{"compound": "La2Ni4InSi3", "space_group": "P-4m2, tetragonal", "system": "-4.5% uniaxial strain along [100], other dimensions held", "method": "BEEF-vdW", "electronic density of states near the Fermi level (within about 0.2 eV) [states/eV per atom]": 0.707, "strain-induced change in total energy [meV atom⁻¹]": 21.09, "uniaxial stress (+ tensile, − compressive) [GPa]": -8.814}
{"compound": "monoclinic Cu2SnS3", "method": "DFT (PBEsol)", "calculated band gap E_g [eV]": 0.0}
{"compound": "Mo3Cd", "space_group": "Pm-3n, cubic", "method": "DFT (PBEsol)", "cell volume per atom [Å³ per atom]": 16}
{"compound": "Mn4SnSb3", "space_group": "P-6m2, hexagonal", "system": "spins 120° spiral", "method": "DFT (LDA)", "magnetization M [μB/atom]": 0.0}